ordered Mg₀.₄Zn₀.₆Te [C2] / r²SCAN / V/N: 31 Å^3/atom